* amorphous Si3N4 with 4.3 × 10¹⁴ F/cm² and 4.3 × 10¹⁴ NH/cm², etch step (*N)SiF3 + HF(g) → *NH + SiF4(g) (HF breaking the last Si-N back bond; once the site has reacted with 2 HF), Si site with initial Si-F bond lengths of 1.57, 1.58 and 1.58 Å and Si-N of 1.67 Å, cleavage of the 1.67 Å bond, 1.16 nm² surface cell: r2SCAN+rVV10 (remark: not checked against measurements; its edge-sharing tetrahedra may be unusually reactive; one patch of a glass that a learned potential made; one site of one small amorphous model; the surface is metastable, as it has a lower form) reaction energy (from the separated reactants to the separated products) -0.46 eV, reaction energy (from the separated reactants to the adsorbed products, before desorption) -0.80 eV, desorption energy of the gaseous product 0.35 eV
* non-crystalline InGaZnO4 formed by cooling at 3 kelvin per picosecond, O atom (bonded to 2 In, 1 Ga and 1 Zn at 1.91 to 2.20 Å), undefected host, quenched structure no. 4: LAK on r2SCAN geometries (remark: such values missed their lab check; a learned potential made the glass) quadrupole coupling C_Q of ¹⁷O 1.12 MHz
* perovskite cell of 4 SrTiO3 units with 1 of its titanium atoms replaced by hafnium, (111) layer, -2% equibiaxial strain, P1 space group, pc axes a ≤ b ≤ c: DFT-PBEsol (remark: the same calculation in r2SCAN+rVV10 missed its lab check; for one orientation of the dopants; the cell is polar, so this may be a frozen ferroelectric's response; r2SCAN+rVV10 missed a lab check of how strain shifts anatase's soft mode; omits the quantum motion that keeps real SrTiO3 non-polar) soft-mode frequency along a 48 cm-1, soft-mode frequency along b 48 cm-1, soft-mode frequency along c 199 cm-1, soft-mode share of the ionic permittivity along a 0.64, soft-mode share of the ionic permittivity along b 0.68, soft-mode share of the ionic permittivity along c 0.45
* amorphous TiO2 with 4.1 OH/nm², reaction C5H13O3Si* + H2 → C5H14O3Si + H* at a full inhibitor layer of trimethoxy(propyl)silane (bound by Si(nPr)(OMe)3 + H* → SiC5H13O2* + CH4O; 2.0 per nm²), slab cell with a surface area of 1.46 nm²: rev-vdW-DF2//r2SCAN+rVV10 (remark: r2SCAN+rVV10 missed its lab check on layers' densities and losses; one patch of a glass that a learned potential made) activation barrier (from the adsorbed state) 1.85 eV, transition-state energy (relative to the separated reactants) 1.78 eV, reaction energy (from the separated reactants to the adsorbed products) 1.58 eV, reaction energy (from the separated reactants to the separated products) 2.53 eV, desorption energy of the gaseous product 0.95 eV
* second intermediate in the aqueous cleavage of the Si-O bond of SiF3-OB(OH)3⁻ (a cluster model of borosilicate glass) by HF, 3 further explicit waters, etchant at 1 mol/L, associative path; at this point: adduct: ωB97M-V/SMD//B3LYP-D4 Si-O Wiberg bond order (bond to the leaving group) 0.60, intrinsic atomic orbital charge on the central Si 2.07 e, intrinsic atomic orbital charge on the leaving O -0.77 e
* an adatom of Pt on free-standing monolayer h-BN: dielectric-dependent range-separated hybrid r2SCAN (remark: the conduction band edge is a weakly bound state; such values missed their lab check) transition level below conduction band (+1/0) 6.52 eV, transition level below conduction band (0/-1) 2.33 eV
* the gas-phase dissociative electron attachment e⁻ + PHEt → PEt + H⁻: CCSD(T)//ωB97X-D3(BJ) (remark: not checked against measurements) thermochemical threshold energy at 0 K 2.47 eV
* gaseous PH2(NHMe): PBE0-D3(BJ) shortest P-H distance (centre to ligand) 1.422 Å, longest P-H distance (centre to ligand) 1.434 Å, P-N distance (centre to ligand) 1.695 Å, intrinsic atomic orbital charge on the central P 0.35 e, Bader charge on the central P 1.75 e
* reaction Al(C2H5)2(Cp)* → Al(C2H5)(Cp)* + C2H5* on Al-terminated RuAl(100): r2SCAN+rVV10//rev-vdW-DF2 (remark: this method puts whole depositions too far uphill) reaction energy (each species adsorbed separately) 0.14 eV
* O vacancy near the interface in Hf0.5Zr0.5O2/SiO2/Si(001), 2.8 Å into the amorphous Hf0.5Zr0.5O2 from interface 3, the second interface of SiO2 with Hf0.5Zr0.5O2, at a site bonded to 1 Hf + 3 Zr: DFT-HSE06 (remark: one site in one model; a metastable level; this method missed its lab check) vertical level above valence band of Si (charge +1 to 0) 1.25 eV, relaxation energy after the vertical transition (charge +1 to 0) 0.93 eV, mass-weighted displacement ΔQ between the charge states (+1/0) 3.4 amu^½ Å
* free-standing ZrO2 slab (parent phase: polar orthorhombic Pca21, orientation: (011), cation layers: 8), c-axis polarization, 3 HCl added to each side of the slab, in-plane cell area 38 Å²: one-shot HSE06 on r2SCAN+rVV10 orbitals and geometries (remark: not checked against measurements; it may have no barrier to the lower form; some molecules are loosely bound and turn easily; sensitive to the arrangement of H; only metastable; the k-mesh can miss a band edge) ionisation energy (polarization's positive face) 7.61 eV, ionisation energy (polarization's negative face) 8.77 eV, electron affinity (polarization's positive face) 3.57 eV, electron affinity (polarization's negative face) 4.73 eV, calculated band gap (counting any surface states) 4.0 eV
* H-terminated Si0.5Ge0.5(100)-(2×1) surface with one H per dimer atom, etch step (*Ge)2(*SiH)GeH + HF(g) + H2O(g) → (*Ge)2(*SiH)GeF + H2(g) + H2O(g) (HF replacing H, with H2O as the proton's relay), A = 1.22 nm² per surface cell: ωB97M-V//r2SCAN+rVV10 (remark: r2SCAN+rVV10 missed its lab check on barriers; one random arrangement of the alloy) activation barrier (from the adsorbed state) 1.84 eV, transition-state energy (relative to the separated reactants) 1.10 eV, reverse barrier (from the adsorbed products) 1.91 eV, overall barrier (largest rise from any state to a later one, desorption included) 1.84 eV
* an O vacancy near the interface of SiO2 on 4H-SiC(11-20), 0.6 Å into the amorphous SiO2 from interface 1, at a site bonded to 2 Si: HISS (remark: one site in one model; shallow levels aren't counted) stable charge with the Fermi level at the VBM of 4H-SiC 2 e, stable charge with the Fermi level at the CBM of 4H-SiC 0.00 e
* Si2 W1 in I4/mmm, no. 139, freestanding (110) thin film (t = 0.68 nm), number of atomic layers N = 3: PBEsol + non-self-consistent spin-orbit coupling on rescaled r2SCAN geometries density of states at the Fermi level 0.874 states/(eV atom)
* neutral O atom interacting with a neutral Ar atom in vacuum, spin treatment: unrestricted, state: lowest found: scalar-relativistic LDA (remark: unlike r2SCAN's) net number of unpaired spins (0.15 Å apart) 0.00, net number of unpaired spins (0.2 Å apart) 0.00, net number of unpaired spins (0.25 Å apart) 0.00, net number of unpaired spins (0.3 Å apart) 0.00, net number of unpaired spins (0.35 Å apart) 0.00
* nitrided SiO2/Si(001), Si dangling bond (backed by three Si, a centre of the Pb family) (charge 0; spin moment 1 μB; 1.0 Å into the Si from the interface; nearest its centre are Si at 0.0 Å, Si at 2.3 Å and Si at 2.4 Å) in a stack: PBEsol on HSE06 geometries (remark: atoms' shifts narrowly missed their lab check; one small model of the interface) initial-state Si 2p binding-energy shift caused by the defect (one atom 0.0 Å from the defect's centre) 0.25 eV, initial-state Si 2p binding-energy shift caused by the defect (one atom 2.3 Å from the defect's centre) 0.06 eV, initial-state Si 2p binding-energy shift caused by the defect (mean over 2 atoms 2.4 Å from the defect's centre) 0.05 eV, initial-state O 1s binding-energy shift caused by the defect (one atom 3.2 Å from the defect's centre) 0.05 eV, initial-state O 1s binding-energy shift caused by the defect (one atom 3.3 Å from the defect's centre) 0.03 eV, initial-state N 1s binding-energy shift caused by the defect (one atom 3.4 Å from the defect's centre) 0.01 eV